Calculated properties

| compound | case | theory | remark | initial-state Hf 4f core-level binding energy shift relative to the pristine crystal for an atom 2.9 Å from the defect center [eV] | initial-state Hf 4f core-level binding energy shift relative to the pristine crystal for an atom 3.0 Å from the defect center [eV] | initial-state Hf 4f core-level binding energy shift relative to the pristine crystal for an atom 3.2 Å from the defect center [eV] |
|---|---|---|---|---|---|---|
| monoclinic HfO2 | S–Zr complex (S_O–Zr_Hf), charge state +2, at the O site coordinated by 3 Hf at 2.04–2.14 Å | r2SCAN meta-GGA | such values missed their lab check, which had only other elements | 0.56 | 0.45 | 0.55 |